Hg2InO6Ta (#148) was studied in DFT-r2SCAN, where its density equals 10.28 g/cm³, its energy above competing phases equals 65 meV/atom and its cohesive energy equals 4.51 eV/atom.
Within DFT-r2SCAN, Bi3Na2Te6 (#166) is found to have a density of 6.46 g/cm³, an energy above competing phases of 56 meV/atom, a cohesive energy of 2.53 eV/atom and a states at Fermi level of 0.53 per eV per atom.
CuHfReZr (#216) was studied in r2SCAN+rVV10, where its density equals 12.51 g/cm³, its cohesive energy equals 6.46 eV/atom and its states at Fermi level equals 0.658 per eV per atom.
ErNiIn2 (Cmcm) was studied in DFT-r2SCAN, where its density equals 9.38 g/cm³, its energy above competing phases equals -17 meV/atom and its states at Fermi level equals 0.39 per eV per atom.
MgRhIrSi2 (P4/nmm) was studied in DFT-r2SCAN, where its density equals 7.97 g/cm³, its cohesive energy equals 5.45 eV/atom and its states at Fermi level equals 0.315 per eV per atom.
Within r2SCAN+rVV10, MgO6OsSr (#163) is found to have a density of 5.42 g/cm³, an energy above competing phases of 38 meV/atom and a cohesive energy of 5.27 eV/atom.
3R-AlCuO2 was studied in r2SCAN+rVV10, where its density equals 5.18 g/cm³, its energy above competing phases equals -24 meV/atom and its cohesive energy equals 5.72 eV/atom. In the lab, AlCuO2 (R-3m) shows a density of 5.104 g/cm³ (rhombohedral, X-ray).
Within DFT-r2SCAN, LaO2Rb (#194) is found to have a density of 5.39 g/cm³, an energy above competing phases of -100 meV/atom and a cohesive energy of 5.41 eV/atom.
Br6Pb2Pt (#14) was studied in r2SCAN+rVV10, where its density equals 6.87 g/cm³, its energy above competing phases equals 20 meV/atom and its cohesive energy equals 3.14 eV/atom.
Au2Hf (#139) was studied in DFT-r2SCAN, where its density equals 17.27 g/cm³, its energy above competing phases equals -45 meV/atom, its cohesive energy equals 5.00 eV/atom and its states at Fermi level equals 0.37 per eV per atom.
Within DFT-r2SCAN, Y2GaBr (P-3m1) is found to have a density of 4.93 g/cm³, a cohesive energy of 3.97 eV/atom and a states at Fermi level of 0.517 per eV per atom.
Within r2SCAN+rVV10, TlZn2Ga3S8 (P-4) is found to have a density of 4.38 g/cm³, an energy above competing phases of 44 meV/atom and a cohesive energy of 3.58 eV/atom.
Within DFT-r2SCAN, Ag2CdS4Si (#121) is found to have a density of 4.51 g/cm³, an energy above competing phases of 14 meV/atom and a cohesive energy of 3.47 eV/atom.
Within DFT-PBEsol, Ag10HgSb (C2) is found to have a density of 10.86 g/cm³ and a states at Fermi level of 0.29 per eV per atom.
Within r2SCAN+rVV10, tetragonal Mo2N is found to have a density of 9.59 g/cm³, an energy above competing phases of 42 meV/atom, a cohesive energy of 5.97 eV/atom and a states at Fermi level of 0.66 per eV per atom. As measured, it has a density of 9.3 g/cm³ (β, tetragonal).
GdHg3Y2 (#123) was studied in DFT-r2SCAN, where its density equals 10.12 g/cm³, its energy above competing phases equals 3 meV/atom, its cohesive energy equals 2.85 eV/atom and its states at Fermi level equals 0.86 per eV per atom.
Ir2Ni2Re (#12) was studied in DFT-r2SCAN, where its density equals 17.78 g/cm³, its energy above competing phases equals 73 meV/atom, its cohesive energy equals 6.30 eV/atom and its states at Fermi level equals 0.76 per eV per atom.
FeCoAs2 (Pmn21) was studied in DFT-r2SCAN, where its density equals 8.20 g/cm³, its energy above competing phases equals 108 meV/atom, its cohesive energy equals 3.91 eV/atom and its states at Fermi level equals 0.31 per eV per atom.
LaTa7W2 (P4/nmm) was studied in DFT-r2SCAN, where its density equals 15.35 g/cm³, its energy above competing phases equals 84 meV/atom, its cohesive energy equals 7.52 eV/atom and its states at Fermi level equals 1.12 per eV per atom.
Within DFT-r2SCAN, HfP2 (#62) is found to have a density of 8.11 g/cm³, a cohesive energy of 5.39 eV/atom and a states at Fermi level of 0.11 per eV per atom. Measurements on it find a density of 8.165 g/cm³ (X-ray).
Within r2SCAN+rVV10, AgAuTe2 (P4/mmm) is found to have a density of 9.74 g/cm³, an energy above competing phases of 54 meV/atom, a cohesive energy of 3.02 eV/atom and a states at Fermi level of 0.47 per eV per atom.
Within DFT-r2SCAN, PtPb (P63/mmc) is found to have a density of 14.97 g/cm³, an energy above competing phases of -59 meV/atom, a cohesive energy of 4.56 eV/atom and a states at Fermi level of 0.47 per eV per atom.
ordered In0.5Al0.5S (#14) was studied in r2SCAN+rVV10, where its density equals 3.38 g/cm³, its energy above competing phases equals 109 meV/atom and its cohesive energy equals 4.04 eV/atom.
Within DFT-r2SCAN, BaH6MgRa (#156) is found to have a density of 4.93 g/cm³, an energy above competing phases of 3 meV/atom and a cohesive energy of 2.67 eV/atom.
AsBaNbO5 (#62) was studied in DFT-r2SCAN, where its density equals 5.08 g/cm³, its energy above competing phases equals 46 meV/atom and its cohesive energy equals 5.77 eV/atom.
SbSe2Tl (#12) was studied in r2SCAN+rVV10, where its density equals 7.12 g/cm³, its energy above competing phases equals -20 meV/atom and its cohesive energy equals 3.02 eV/atom.
F7PbTa (#4) was studied in DFT-r2SCAN, where its density equals 5.36 g/cm³, its energy above competing phases equals 23 meV/atom and its cohesive energy equals 5.11 eV/atom.
CaMgSi (#129) was studied in DFT-r2SCAN, where its density equals 2.20 g/cm³, its energy above competing phases equals 24 meV/atom and its cohesive energy equals 3.31 eV/atom.
AgBa2Pd (#225) was studied in DFT-r2SCAN, where its density equals 6.53 g/cm³, its energy above competing phases equals 49 meV/atom, its cohesive energy equals 3.14 eV/atom and its states at Fermi level equals 0.50 per eV per atom.
LaN5Ni2Th2 (#71) was studied in DFT-PBEsol, where its density equals 9.76 g/cm³ and its states at Fermi level equals 0.36 per eV per atom.
Within DFT-r2SCAN, AcCu4Pd (#65) is found to have a density of 9.80 g/cm³, an energy above competing phases of 1 meV/atom, a cohesive energy of 4.16 eV/atom and a states at Fermi level of 0.41 per eV per atom.
CaIrPdSi2 (I-4m2) was studied in DFT-r2SCAN, where its density equals 7.74 g/cm³, its cohesive energy equals 5.40 eV/atom and its states at Fermi level equals 0.54 per eV per atom.